Simulation summary

Within DFT-HSE06, aluminum monophosphide [No. 63] is found to have a computed band gap of 0.00 eV. In experiments on AlP (zincblende, F-43m), the band gap is 2.45 eV (298 K, indirect). LiMgVO4 [Cmcm] was studied in r²SCAN+rVV10, where its highest Γ-point phonon frequency without LO–TO splitting equals 922 1/cm, its frequency of the most intense Raman mode in the 700–1400 cm⁻¹ range equals 899 1/cm, its absolute Raman efficiency of the dominant line in the 700–1400 cm⁻¹ window equals 185.3 10⁻⁹ per cm and steradian, its fraction of the full spectrum's integrated Raman intensity due to the strongest line from 700 to 1400 cm⁻¹ equals 35 % and its differential Raman cross-section per unit volume summed over all non-LO lines between 700 and 1400 cm⁻¹ equals 271.6 10⁻⁹ per cm and steradian. MgSe<sub>4</sub>Zn<sub>3</sub> [No. 121] was studied in r²SCANh, where its magnetization M equals 0.00 μB/atom. spinel MgIn2O4 [Fd-3m] was studied in r²SCAN+rVV10, where its E<sub>f</sub> equals -2.18 eV per atom. Within DFT-r2SCAN, O<sub>6</sub>Sn<sub>2</sub>Zr [No. 136] is found to have an E<sub>f</sub> of -2.45 eV per atom. CeFO<sub>4</sub>V [No. 12] was studied in r²SCAN+U, where its r2SCAN+U BTE 4ph share of heat-carrying phonon scattering at room temperature equals 34.2 %. Within r²SCAN+rVV10, Cs6Hg4Cd [P63mc] is found to have an E<sub>f</sub> of -0.16 eV per atom. Within DFT-r2SCAN, spinel MgO<sub>4</sub>Rh<sub>2</sub> (111) [No. 227] is found to have a specific surface energy of 1.97 J/m^2. Within DFT-r2SCAN, FeMn<sub>7</sub> (111) [No. 229] is found to have a specific surface energy of 1.87 J/m^2. Within r²SCAN+rVV10, GeInTe<sub>3</sub> [No. 162] is found to have an ε<sub>s</sub> of 18.1. ORhZr<sub>3</sub> [No. 63] was studied in r²SCAN+rVV10, where its bulk elastic modulus equals 171 GPa. Within Boltzmann equation in r²SCAN, with Hg's mass set to 24.3, mercury thioindate [No. 227] (temperature: 300, grain: 20, mass of: Hg, mass: 24.3) is found to have a κ<sub>l</sub>,avg (T = 300 K, grain size 20 nm, BTE/r2SCAN, mass of one species altered) of 1.17 W m⁻¹ K⁻¹. Within HSE06 with spin-orbit coupling where it matters, at 300 K, AgInS<sub>4</sub>Sn [No. 74] is found to have an n-type DOS effective mass m<sub>d</sub>* at the HSE06 level of 0.18 m_e. C<sub>2</sub>Hf<sub>3</sub>O [No. 12] was studied in DFT-r2SCAN, where its bulk elastic modulus equals 233 GPa. Within G0W0 with spin-orbit coupling, B<sub>4</sub>WY [No. 55] is found to have a computed band gap of 0.39 eV. Within DFT-PBEsol, Al<sub>4</sub>NiY [No. 63] is found to have a cell volume per atom of 16.9 A^3/atom. Within DFT-HSE06, NbO(AsO4) [P4/n] is found to have a computed band gap of 4.74 eV. Nb<sub>4</sub>NiSi [No. 124] was studied in DFT-r2SCAN, where its spectral bandwidth of optical hyperbolicity equals 0.00 eV, its chroma equals 5, its color coordinate L* equals 82, its red–green coordinate a* equals -2, its CIE b* equals 5 and its minimum plasma energy over polarizations equals 2.26 eV. Within derived from AMSET without the carriers' screening of phonons (r²SCAN's bands fitted to HSE06's, with spin-orbit coupling), and from the phonons' Boltzmann equation (r²SCAN+rVV10), P<sub>2</sub>S<sub>6</sub>Sn [No. 146] is found to have a dimensionless figure of merit at 900 K, optimized over hole concentration, with the phonon thermal conductivity scaled from 300 K of 0.351. Within r²SCAN+U, chromium(III) metaphosphate [No. 9] is found to have an E<sub>f</sub> of -2.42 eV per atom. Mg2CdIn5 [Pbam] was studied in DFT-r2SCAN, where its r2SCAN Fermi-surface spread of the superconducting gap Δ<sub>k</sub>, including any spin-orbit correction equals 37 %, its London magnetic penetration depth of the defect-free crystal (r2SCAN plus any SOC correction) equals 32 nm, its coherence length ξ of the defect-free superconductor from r2SCAN, with any correction for spin-orbit interaction equals 534 nm, its λ × mean-squared phonon energy from r2SCAN (SOC correction included, if any) equals 74 meV² and its ω<sub>ln</sub> equals 7.6 meV. Within r²SCAN with the coupling to phonons, MoPd<sub>7</sub> [No. 12] (spin-orbit: if heavy) is found to have a linear specific heat coefficient γ<sub>el</sub> (r2SCAN, incl. any SOC correction) of 19.22 mJ/(mol K²). Within DFT-r2SCAN, Ca<sub>2</sub>LaO<sub>6</sub>Ru [No. 7] is found to have a magnetization M of 0.00 μB/atom. Within DFT-HSE06, AsBi<sub>3</sub>Te<sub>6</sub> [No. 160] is found to have a computed band gap of 0.79 eV.